Calculated properties

Compound	Symmetry	System	Functional	Remark	Surface energy per unit area [J m⁻²]	observed
(11-20)-oriented Cd₂Zn₃STe₄ surface	R3m, rhombohedral	8.6 Å thick layer	GGA-PBEsol	-	0.19	-
(1 1 0)-oriented MgScNiCu surface	F-43m, cubic	4.4 Å thick layer	r²SCAN	-	1.29	-
(1 0 0)-oriented CrB-type LaGa surface	-	4.5 Å thick layer	GGA-PBEsol	-	1.06	-
TaMoO4	Cmmm	(100) surface, 6.9 Å film	GGA-PBEsol	-	1.10	-
(1 1 0)-oriented plutonium telluride surface	Fm-3m, cubic	10.9 Å thick layer	MACE-MPA-0 (machine-learned potential)	-	0.78	-
(0001)-oriented Ca₂Pd₆Sn surface	P-3m1, trigonal	6.0 Å thick layer	GGA-PBEsol	-	1.07	-
(0 1 0)-oriented GeSiCSn surface	Pmm2, orthorhombic	9.4 Å thick layer	HSE	doubtful: it includes the strain energy of another functional's geometry	1.26	-
Al	R-3m	(10-10) surface, 10.7 Å film	SCAN+rVV10	doubtful: it includes the strain energy of another functional's geometry	1.17	Al (fcc, Fm-3m): mean surface energy = 1.14 J/m²
NiSiO3	C2/c	(001) surface, 9.7 Å film	optB88-vdW	doubtful: it includes the strain energy of another functional's geometry	1.38	-
(0 1 0)-oriented Sr₂Pb surface	Pnma, orthorhombic	10.9 Å thick layer	r²SCAN	doubtful: it includes the strain energy of another functional's geometry	0.62	-
(1 0 1)-oriented MgZrN₂ surface	I4₁/amd, tetragonal	8.0 Å thick layer	GGA-PBEsol	-	1.64	-
(11-20)-oriented MgV₄GaC₂ surface	P-6m2, hexagonal	4.4 Å thick layer	HSEsol	doubtful: it includes the strain energy of another functional's geometry	2.54	-
(11-20)-oriented ScIn₂N₃ surface	P3m1, trigonal	3.5 Å thick layer	AM05	doubtful: it includes the strain energy of another functional's geometry	1.27	-
Ba8Au2P	C2/m	(110) surface, 15.9 Å film	MS-PBEl	doubtful: it includes the strain energy of another functional's geometry	0.34	-
Mg4MnPd5	P4/mmm	(110) surface, 6.4 Å film	GGA-PBEsol	not the ground state	1.40	-
(1 1 0)-oriented ordered W₁.₅Mo₀.₅Cr surface	P4/mmm, tetragonal	4.3 Å thick layer	HSE12+SOC	doubtful: it includes the strain energy of another functional's geometry	3.64	-
(11-20)-oriented Mg₂Zn₃Se₂Te₃ surface	R3m, rhombohedral	8.5 Å thick layer	r²SCAN	-	0.33	-
(11-20)-oriented Sn₂AsTe surface	R-3m, rhombohedral	4.2 Å thick layer	GGA-PBEsol	-	0.31	-
(11-20)-oriented potassium tantalum oxide surface	R-3, rhombohedral	5.4 Å thick layer	rev-vdW-DF2	doubtful: it includes the strain energy of another functional's geometry	0.61	-
(1 0 0)-oriented rubidium silver bismuth chloride surface	I4/m, tetragonal	3.7 Å thick layer	GGA-PBEsol	-	0.25	-
V	Im-3m	(111) surface, 16.2 Å film	r²SCAN	-	2.97	V (bcc, Im-3m): mean surface energy = 2.5 J/m²
Ba2HgSbBi	Cmc21	(100) surface, 7.4 Å film	r²SCAN	-	0.57	-
(1 0 0)-oriented Nb₂TiMoC₄ surface	I-4m2, tetragonal	8.8 Å thick layer	HSE	doubtful: it includes the strain energy of another functional's geometry	1.50	-
(0 0 1)-oriented SnHgS₂ surface	P-1, triclinic	9.2 Å thick layer	MACE-MPA-0 (machine-learned potential)	-	0.32	-